Formula & Space group & Case & expt. & Theory & Result \\
\hline
MgCd2S3 & Imm2 & - & - & the RPA on the volume (on r2SCAN's orbitals) & volume by the RPA 24.05 Å³ per atom \\
Ti4Mn3Pt & Pmmm & - & - & PBEsol+DMFT at 600 K with a fixed double counting & magnetic ions' share of the states at the poorer edge of the gap by DMFT, taken as 0 if there is no gap or a wide band sets it 0.00 %; mean lasting moment of the Mn atoms by DMFT 0.32 μB \\
Na2Mg(SO4)2(0001) & P-3 & - & - & r2SCAN & ionization potential 6.71 eV \\
Nb2FeAl3 & P63/mmc & - & - & r2SCAN+DMFT at 600 K with a fixed double counting, paramagnetic & paramagnet's gap by DMFT 0.0 eV \\
Na3Au3Bi2 & R-3m & - & - & r2SCAN+rVV10 & calculated band gap 0.00 eV \\
Ca2ZrO4(1 1 1) & Pbam & - & - & r2SCAN & surface energy 1.17 J/m² \\
Mg2GaCr3S8 & R-3m & - & - & r2SCAN & net magnetic moment 0.00 μB per atom \\
CuSn2As3 & Cc & - & - & r2SCAN & net magnetic moment 0.00 μB per atom \\
Y2Fe5Ni3B2(10-11) & P6mm & - & - & r2SCAN & surface energy 2.22 J/m² \\
Sr6Mg7H26 & C2/m & - & - & r2SCAN & volume 11.8 Å³ per atom \\
ZnCrF5 & C2/c & double counting: following, bands: r2scan, kelvin: 600 & - & r2SCAN+DMFT at 600 K, paramagnetic & gap of the paramagnet by DMFT 4.67 eV; paramagnet's largest lasting local moment along one axis by DMFT 2.92 μB; largest instantaneous local moment along one axis by DMFT 3.00 μB \\
chalcopyrite CdSiAs2 & I-42d & - & band gap 1.6 eV (chalcopyrite, 298 K) & HSE06 & calculated band gap 1.43 eV \\